compound  symmetry  system  functional  remark  result
non-crystalline InGaZnO4  -  In atom (with a share of the trapped electrons; neighbours O at 2.15, 2.18, 2.25 and 2.29 Å; nearest metal In at 2.82 Å; 4.57 Å from the defect) at interstitial H (charge -1; as a hydroxyl; nearest metals In at 2.5 Å, In at 2.5 Å, In at 2.6 Å, Zn at 2.9 Å and Ga at 3.1 Å)  HSE06 on r2SCAN geometries  such values missed their lab check, which had only other elements; a learned potential made the glass; metals trap two of the electrons, and in HSE06 such forms are almost never as stable as charge +1; includes a lasting rearrangement of the glass  ¹¹⁵In nuclear quadrupole coupling constant (C_Q) -185 MHz; electric field gradient asymmetry parameter 0.38
monoclinic HfZrO4 (HZO)  Pc  vacant Hf site, polar orthorhombic phase, Hf and Zr in alternate (001) planes, charge -2  r²SCAN  such values missed their lab check  initial-state O 1s core-level binding-energy shift relative to the perfect crystal, averaged over 2 atoms 3.6 Å from the defect center -0.36 eV
adsorbed Mo(CO)(NO) on Mo(321)  -  -  r2SCAN+rVV10//rev-vdW-DF2  the same calculation in rev-vdW-DF2 missed its lab check; some starts fell apart, so it may be short-lived  E_form (ref. Mo(s), CH4(g), H2O(g), NH3(g), H2(g)) 1.25 eV
methylated amorphous SiO2 (a model of SiOCH), with 2.8 Si-CH3 and 1.4 OH per nm²  -  inhibitor layer of aniline (bound by aniline → C6H6N* + H*, opening a bond of the surface), 1.45 nm² cell  rev-vdW-DF2//r2SCAN+rVV10  r2SCAN+rVV10 missed its lab check on layers' densities and losses; one patch of a glass that a learned potential made; sensitive to the site; the slab may have a lower form; this layer may not form  incremental reaction energy per molecule from 0 to 0.7 molecules per nm² -0.88 eV; incremental reaction energy per molecule from 0.7 to 1.4 molecules per nm² -0.62 eV; incremental reaction energy per molecule from 1.4 to 2.1 molecules per nm² -0.34 eV; incremental reaction energy per molecule from 2.1 to 2.8 molecules per nm² -0.20 eV; incremental reaction energy per molecule from 2.8 to 3.4 molecules per nm² -0.29 eV; incremental reaction energy per molecule from 3.4 to 4.1 molecules per nm² -0.13 eV
conversion of adsorbed CHCHCHCHCCHC and adsorbed oxygen into adsorbed CHCCHCHCCHC and adsorbed OH on Ru(10-11)  -  -  optB88-vdW//rev-vdW-DF2  not checked against measurements  ΔEr (each adsorbed species calculated separately) 0.28 eV
a-HfO2 with a surface OH coverage of 6.7 per nm²  -  (cyclopentadienyl)tris(dimethylamido)hafnium adsorbed on a full inhibitor layer of benzenethiol (bound by PhSH + OH* → C6H5S* + H2O; 4.2 per nm²), 1.19 nm² cell  transition-state theory on optB88-vdW//r2SCAN+rVV10  not checked against measurements; one patch of a glass that a learned potential made; with estimated vibrations  Arrhenius desorption activation energy of the intact molecule at 250 °C 0.94 eV; decadic logarithm of the molecular desorption rate constant in s⁻¹ at 150 °C 7.8; decadic logarithm of the molecular desorption rate constant in s⁻¹ at 250 °C 10.0; decadic logarithm of the molecular desorption rate constant in s⁻¹ at 350 °C 11.5
V_O with added N near the a-Al2O3/a-InGaZn4O7 interface  -  1.0 Å into the amorphous InGaZn4O7 from interface 1  HSE  one site in one model; a metastable level; this method missed its lab check  (0/-1) charge transition level above the VBM of amorphous InGaZn4O7 1.25 eV
the gas-phase dissociation Mo(allyl)(CO)2⁺ → Mo(allyl)(CO)⁺ + CO  -  -  ωB97M-V//ωB97X-D3(BJ)  not checked against measurements; far from the other functionals; a ground state's spin is unsure  energy of dissociation at 0 K 1.33 eV